{"compound": "WPt2", "space_group": "Immm", "method": "HSE", "remark": "not checked against measurements", "ballistic conductance per area (across the (001) plane) [×10¹⁵ S/m²]": 0.443, "ballistic conductance per area (across the (100) plane) [×10¹⁵ S/m²]": 1.14, "ballistic conductance per area (across the (010) plane) [×10¹⁵ S/m²]": 0.737, "ballistic conductance per area (across the (110) plane) [×10¹⁵ S/m²]": 1.01, "ballistic conductance per area (across the (101) plane) [×10¹⁵ S/m²]": 1.09, "ballistic conductance per area (across the (011) plane) [×10¹⁵ S/m²]": 0.685}
{"compound": "orthorhombic intermetallic LiIr3", "space_group": "Imm2", "method": "r2SCAN with spin–orbit coupling", "remark": "not checked against measurements", "ballistic conductance per area (across the (001) plane) [×10¹⁵ S/m²]": 0.739, "ballistic conductance per area (across the (100) plane) [×10¹⁵ S/m²]": 1.10, "ballistic conductance per area (across the (010) plane) [×10¹⁵ S/m²]": 0.634, "ballistic conductance per area (across the (110) plane) [×10¹⁵ S/m²]": 1.08, "ballistic conductance per area (across the (101) plane) [×10¹⁵ S/m²]": 1.02, "ballistic conductance per area (across the (011) plane) [×10¹⁵ S/m²]": 0.745}
{"compound": "MoCo2B4", "space_group": "Immm", "method": "RPBE", "remark": "not checked against measurements", "ballistic conductance per area (across the (001) plane) [×10¹⁵ S/m²]": 0.391, "ballistic conductance per area (across the (100) plane) [×10¹⁵ S/m²]": 0.506, "ballistic conductance per area (across the (010) plane) [×10¹⁵ S/m²]": 0.580, "ballistic conductance per area (across the (110) plane) [×10¹⁵ S/m²]": 0.560, "ballistic conductance per area (across the (101) plane) [×10¹⁵ S/m²]": 0.503, "ballistic conductance per area (across the (011) plane) [×10¹⁵ S/m²]": 0.570}